Simulation summary

Task: estimate the DFT-HSE06 result for As2Ge3P3SbZn3 (space group Cm, no. 8).
Answer: alloy formation enthalpy from the R3m parent compounds ZnGePAs and ZnGePSb 0.145 meV/atom